Calculated properties

DSH run on HgAg₂O₄ (I4₁/a, no. 88), copper-on-silver substitution, 1 in every 8 substituted finished: calculated width of the largest electronic gap close to EF = 2.189 eV, calculated energy gap between occupied and unoccupied states = 2.189 eV
r²SCAN+rVV10 run on AgNCO (P2₁/m, no. 11), chromium-on-silver substitution, 1 in every 8 substituted finished: substitutional energy = -0.2 eV
r²SCAN+D3(BJ)-ATM run on SnY₅S₄ (I4/m, no. 87) finished: heat of formation = -2.1 eV per atom
PBEsol run on Co₆BSi₂ (P6̄2m, no. 189), neutral cobalt-on-silicon antisite, 27-atom host supercell, chemical potentials taken from the elemental phases finished: E_f = 1.7 eV
HSE12s run on Ga₃PtBa (C2/c, no. 15), lithium-on-gallium substitution (5-fold site), 1 in every 18 substituted finished: density of states N(E) averaged over approximately EF ± 0.4 eV = 0.388 states/eV per atom
HISS run on Mg3ZnO4 (C2/m), neutral Zn-on-Mg antisite (site 2 of 3), 32-atom cell finished: calculated width of the largest electronic gap close to EF = 4.876 eV, calculated energy gap between occupied and unoccupied states = 4.876 eV
HISS run on MgCdSSe (Cm) finished: me* = 0.21 m0
HSE06+D3(BJ) run on Sn₂ZrSSe₅ (Cm, no. 8) finished: heat of formation = -0.8 eV per atom
HSE06+D3 run on Hf2ZrS2Se4 (C2/m) finished: calculated minimum direct band gap = 1.472 eV, harmonic mean of the directional hole effective masses = 0.296 m0
r²SCAN+SOC run on PdRh₂Ti (P4/mmm, no. 123), neutral titanium vacancy, calculated in a cell of 32 atoms finished: density of states N(E) averaged over approximately EF ± 0.4 eV = 0.895 states/eV per atom
r2SCAN run on (110) AlPtMnTi surface (F4̄3m, no. 216), slab thickness = 6.3 Å finished: mean nearest-neighbour (NN) spacing = 2.547 angstrom, geometric slab thickness excluding atomic radii = 5.149 angstrom, shortest nearest-neighbor distance = 2.500 angstrom
EAM (force field) run on Pd₅NiTi₂ (I4/mmm, no. 139) finished: GH = 37.76 GPa, VRH Young's modulus = 103.9 GPa, frequency of the highest optical mode at Γ in the computed cell = 270.2 cm⁻¹, ΔE_mix vs. Pm3̄m TiPd₃ and Pm3̄m TiNi₃ = 20.80 meV/atom, VRH Poisson's ratio = 0.376, polycrystalline longitudinal sound velocity = 4.511 km s⁻¹
r²SCAN+rVV10 run on Ti₂ZrTe₆ (P3̄1m, no. 162) finished: lattice constant a = 6.693 angstrom, length of lattice vector c = 6.652 angstrom
HSE06 run on CdHg3S3Se (R3m), Al substituting for Hg (next to 1 S and 3 Se), 1 in 12 finished: calculated width of the largest electronic gap close to EF = 0.621 eV, calculated energy gap between occupied and unoccupied states = 0.000 eV
PBEsol run on (112̄0) AgNi₂Co₃ surface (P6̄m2, no. 187), slab thickness = 7.6 Å finished: net magnetic moment μ = 1.1 Bohr magnetons per atom
PET-OMat-S (machine-learned potential) run on Al₄Co₃Mn (P4/mmm, no. 123) finished: heat of formation = -0.5 eV per atom
HSE03 run on Mg2CoWO6 (R3) finished: calculated width of the largest electronic gap close to EF = 3.289 eV, calculated energy gap between occupied and unoccupied states = 3.289 eV, largest atomic spin magnetic moment = 2.653 Bohr magnetons
HSE06 run on Hf4FeGa (P4/mcc), Al substituting for Ga, 1 in 4 finished: substitutional energy = 0.4 eV
SevenNet-0 (machine-learned potential) run on SnCrV₃Te₈ (R3m, no. 160), neutral tellurium vacancy (next to 1 Cr, 1 Sn and 2 V), 26-atom host supercell, chemical potentials taken from the elemental phases finished: E_f = 1.4 eV
HSE06 run on MgNaRbO₂ (C2/c, no. 15) finished: heat of formation = -1.8 eV per atom
HSE06 run on In₄ScN₅ (Cm, no. 8) finished: calculated width of the largest electronic gap close to EF = 1.419 eV, calculated energy gap between occupied and unoccupied states = 1.419 eV
PBEsol run on AlHf₂ (P6₃/mmc, no. 194) finished: cell volume per atom = 19 Å³/atom
r2SCAN run on In8P5As3 (P3m1), neutral In vacancy (site 3 of 8), 48-atom cell finished: average outward relaxation of the first-neighbor shell around the defect = -0.255 angstrom, maximum atomic displacement in the host lattice = 0.361 angstrom
r2SCAN run on AlB3P2As2 (P3m1), (11-20) surface, 5.1 Å film finished: mean nearest-neighbour (NN) spacing = 2.011 angstrom, geometric slab thickness excluding atomic radii = 4.406 angstrom, shortest nearest-neighbor distance = 1.876 angstrom